Calculations on ordered In$_{0.5}$Ga$_{0.5}$Sb (space group Cm, #8) (Cm order with 54% unlike pairs) with MACE-MPA-0 (machine-learned potential) yield a G$_{VRH}$ of 21.18 GPa, a polycrystalline Young's modulus (Hill) of 54.86 GPa, a max. Γ phonon freq. (computed cell) of 195.9 cm-1, a total energy minus that of the Cm configuration in which 58% of pairs are unlike of 4.220 meV per atom, a Poisson's ratio ν$_{H}$ in the Hill approximation of 0.295 and a Vickers hardness predicted by an empirical model of 3.198 GPa. With PBE+D4, we obtain for K2CuGaCl6 (space group Fm-3m) (remark: doubtful: it includes the strain energy of another functional's geometry) a formation energy of -1.41 eV/atom. With SevenNet-l3i5 (machine-learned potential), we obtain for BaYO3 (space group #74) (remark: without LO-TO splitting) a highest-frequency Γ mode without LO–TO splitting of 618 cm-1. Calculations on ordered Si$_{0.5}$Ge$_{0.5}$ (space group P-6m2, #187) (+1% uniaxial strain along [11-20]) with PBEsol yield a length of lattice vector a of 3.905 Å, a unit cell dimension c of 6.434 Å, a density ρ of 3.913 g/cm³, a mean NN distance of 2.379 Å, a min. Si–1NN distance of 2.364 Å and a longest Si bond length in the first coordination shell of 2.402 Å. Calculations on AuBiCl$_{4}$ (space group C2/m, #12) with PBE+D3(BJ) yield an average electron effective mass of 0.71 m0. With LDA, we obtain for In4S3Te3 (space group C2/m) a density of electronic states g(E) within roughly 0.2 eV on either side of the Fermi level of 0.160 states/eV per atom. Calculations on ZrCuHg2 (space group F-43m) with PBEsol yield a density of electronic states g(E) within roughly 0.2 eV on either side of the Fermi level of 0.402 states/eV per atom and a mean Fermi velocity ⟨v$_{F}$⟩ of 5.839 10⁵ m/s. Calculations on ordered Ga$_{0.5}$Al$_{0.5}$Sb (space group Ima2, #46) with PET-OMAD-S (machine-learned potential) yield a V/N of 28.8 Å³ per atom.